formula	symmetry	case	functional	remark	result
Sc₂NiIn	P4/mmm, no. 123	(110) slab, 11.2 Å film	MS0	-	density of states N(E) averaged over approximately EF ± 0.2 eV 0.707 states/eV per atom
Na₂ZrCl₆ (sodium hexachlorozirconate)	R3̄, no. 148	sheet, 4 layers	rVV10	-	ionization energy 8.05 eV
CoNi₄Si₁₀	C2/m, no. 12	neutral Co_Si center (site 3 of 5), 45-atom cell, from the pure elements	DFT (PBEsol)	-	formation energy E_f 0.74 eV
Mn₃WO₆	R3, no. 146	neutral V_Mn center (site 2 of 3), 40-atom cell	HSE06 hybrid DFT	-	avg. 1NN radial relaxation around the defect (+ outward, − inward) 0.158 Å; maximum host-atom displacement Δr_max 0.449 Å
InAl₂AsSb₂	Imm2, no. 44	-	PBEsol+D3	-	theoretical smallest direct gap 0.701 eV
trirutile-type magnesium tantalate	-	Re_Ta center, 1 in 8	DFT (PBEsol)	-	substitution energy 5.61 eV
In₃GaTeSe₂S	Pm, no. 6	-	HSE06+D3(BJ)	doubtful: it includes the strain energy of another functional's geometry	ΔE_mix vs. Pm In₄TeSe₂S and Pm Ga₄TeSe₂S -1.401 meV/atom
AlB2-type TiB2	P6/mmm	-	OFR2	-	density of states N(E) averaged over approximately EF ± 0.4 eV 0.143 states/eV per atom